Ga₂NAs (space group R3m), v_As⁰, 28-atom cell, from the pure elements by r2SCAN meta-GGA -> defect formation enthalpy ΔH_f 0.6 eV
Ag6Cu5Al (space group Amm2), neutral Ag vacancy (next to 6 Ag and 6 Cu), 36-atom cell, from the pure elements by DFT (PBEsol) -> defect formation enthalpy ΔH_f 1.1 eV
PbC₄O₄ (space group I4₁/amd), v_C⁰ (2-fold site), 36-atom cell, from the pure elements by rev-vdW-DF2 (remark: doubtful: it includes the strain energy of another functional's geometry) -> defect formation enthalpy ΔH_f 1.8 eV
Sc₄AuSe₃ (space group P2/c), Se_Sc⁰ (next to 1 Au and 5 Se), 32-atom cell, from the pure elements by PET-OMat-S (machine-learned potential) -> defect formation enthalpy ΔH_f 1.6 eV
ScGeSbSe4 (space group R3m), neutral Se vacancy (next to 3 Ge), 28-atom cell, from the pure elements by DFT-LDA (remark: doubtful: it includes the strain energy of another functional's geometry) -> defect formation enthalpy ΔH_f 2.7 eV
W₂S₃Se (space group Pc), S_W⁰ (next to 4 S and 2 Se), 48-atom cell, from the pure elements by rVV10 -> defect formation enthalpy ΔH_f 5.0 eV
Y₂PtAl (space group P4/mmm), v_Al⁰, 32-atom cell, from the pure elements by r2SCAN+SOC (remark: doubtful: it includes the strain energy of another functional's geometry) -> defect formation enthalpy ΔH_f 1.1 eV
SrAg₂Zn (space group R3̄m), v_Zn⁰, 32-atom cell, from the pure elements by SevenNet-0 (machine-learned potential) -> defect formation enthalpy ΔH_f 0.9 eV